1. gaseous SnHI2⁺, singlet, cation of: hydridodiiodotin: ωB97X-D3(BJ) zero point energy (ZPE) 0.220 eV
2. gaseous SiH3(NEt2), name: (diethylamino)silane: binary-encounter-Bethe (BEB) theory on Hartree-Fock orbitals with an ωB97M-V threshold (remark: not checked against measurements) maximum total electron ionization cross section σ_max 16.9 Å², electron energy at the ionization cross section maximum 73 eV
3. CH2CHC(O)CHC on Ru(0001): r2SCAN+rVV10//rev-vdW-DF2 (remark: the same calculation in rev-vdW-DF2 missed its lab check) formation energy taking CH4(g), H2O(g) and H2(g) as reference states 4.45 eV
4. bare wurtzite ZnO(10-10), ordered monolayer of the phosphonic acid C4H11O3P (R-PO(OH)2 → RPO3H* + H*, R = butyl, H* on a surface anion), 2.98 molecules per nm², 1 per cell: optB88-vdW on rev-vdW-DF2 geometries (remark: not checked against measurements) per-molecule reaction energy ΔE_r (from the uncoated surface and gaseous reactant, ΔE_r < 0 favorable) -3.79 eV